DFT results

[AM05] GaSe, free-standing 2D crystal, +1.2% in-plane biaxial strain: wavenumber of the lowest-lying optical phonon at the Brillouin zone centre (negative if imaginary) = 52.45 cm^-1
[HSE06@PBE] Ge₃Si₃N₈ [Pm], -1.2% biaxial strain parallel to (100): theoretical E_g (direct) = 4.601 eV